First-principles data

Task: estimate the optB88-vdW//r2SCAN+rVV10 result for the reaction Ru(chd)(CO)2* + H2 → RuH(CO)2(chd·H)* (and then RuC8H10O2 leaves to the gas) on amorphous HfO2 with 6.7 OH per nm², carrying the product of Ru(chd)(CO)3 → Ru(chd)(CO)2* + CO (1.19 nm² cell) (remark: not checked against measurements; one patch of a glass that a learned potential made).
Answer: ΔE_rxn (separated reactants → adsorbed products) -0.23 eV, reaction energy between isolated reactants and isolated products 0.93 eV and gaseous product desorption energy 1.16 eV

Q: What does ωB97M-V//r2SCAN+rVV10 give for the reaction O-H* + Ru(tmm)(CO)3 → O-Ru(CO)3(tmm·H)* (Ru(tmm)(CO)3 = tricarbonyl(trimethylenemethane)ruthenium) at a full inhibitor layer of (dimethylamino)dimethyl(3,3,3-trifluoropropyl)silane (bound by SiMe2(C2H4CF3)(NMe2) + H* → SiC5H10F3* + C2H7N; 2.1 per nm²) on amorphous SiO2 with 4.1×10¹⁴ OH/cm² (1.45 nm² cell) (remark: not checked against measurements; one patch of a glass that a learned potential made; the slab has a lower form)?
A: The ΔE_rxn (separated reactants → adsorbed products) is -0.15 eV.

Task: estimate the r2SCAN+rVV10 result for the reaction Mo(cht)(CO)3 → Mo(cht)(CO)2* + CO* (and then CO leaves to the gas; Mo(cht)(CO)3 = tricarbonyl(cycloheptatriene)molybdenum) at a full inhibitor layer of pyridine (bound by pyridine → C5H4N* + ½ H2; 4.5 per nm²), less one molecule per cell, on bare TiN(100) surface (1.78 nm² cell) (remark: not checked against measurements).
Answer: ΔE_rxn (separated reactants → adsorbed products) 0.86 eV and reaction energy between isolated reactants and isolated products 0.56 eV